First-principles data

When the reaction cyclo[C(O)CCH2CHCCCH2CH2]* + O* → cyclo[C(O)CCHCHCCCH2CH2]* + OH* on Ir(100) is calculated with harmonic transition-state theory on RPBE//rev-vdW-DF2, the common logarithm of the rate constant of the forward reaction in s⁻¹ per site, at 200 °C and unit coverages is -0.6, the common logarithm of the rate constant of the forward reaction in s⁻¹ per site, at 300 °C and unit coverages is 1.8, the common logarithm of the rate constant of the forward reaction in s⁻¹ per site, at 400 °C and unit coverages is 3.5 and the log10 of the reverse rate coefficient in s⁻¹ per surface site at 300 °C, for unit coverages of the reacting species is 0.4. We ran harmonic transition-state theory on RPBE//rev-vdW-DF2 on the reaction HCHO* → CH2* + O* on Mo(110) precovered with 10.7 F per nm² (1.12 nm² cell) (remark: the layer rearranges into a higher form than its reference, and a lower one may exist; the layer has a lower arrangement that the search missed) and found that its log10(k_1/s⁻¹), forward step, T = 200 °C is 8.0, its log10(k_1/s⁻¹), forward step, T = 300 °C is 8.9, its log10(k_1/s⁻¹), forward step, T = 400 °C is 9.6 and its log10 of the reverse rate coefficient in s⁻¹ per surface site at 300 °C, for unit coverages of the reacting species is -3.1. When cyclo[CH(O)CHCHCHCH]* + * → cyclo[CCHCH(O)CHCH]* + H* over Rh(100) is calculated with harmonic transition-state theory on r2SCAN+rVV10//rev-vdW-DF2 (remark: the same calculation in rev-vdW-DF2 missed its lab check on barriers), the log10(k_1/s⁻¹), forward step, T = 200 °C is 5.4, the log10(k_1/s⁻¹), forward step, T = 300 °C is 6.8, the log10(k_1/s⁻¹), forward step, T = 400 °C is 7.8 and the log10 of the reverse rate coefficient in s⁻¹ per surface site at 300 °C, for unit coverages of the reacting species is 8.6. We ran harmonic transition-state theory on r2SCAN+rVV10//rev-vdW-DF2 on CH₃OH(a) → CH₃(a) + OH(a) on Ru(101̄5) precovered with 8.9 × 10¹⁴ CO/cm² (surface cell area 1.35 nm²) (remark: the same calculation in rev-vdW-DF2 missed its lab check on clean surfaces' barriers; the layer rearranges into a higher form than its reference, and a lower one may exist; the search may have missed a lower arrangement of the layer) and found that its log10(k_1/s⁻¹), forward step, T = 200 °C is -3.5, its log10(k_1/s⁻¹), forward step, T = 300 °C is -0.5, its log10(k_1/s⁻¹), forward step, T = 400 °C is 1.6, its log10 of the reverse rate coefficient in s⁻¹ per surface site at 300 °C, for unit coverages of the reacting species is -8.3 and its log₁₀ of the reaction probability per gas-surface collision at 300 °C, without blocking by the layer is -7.8.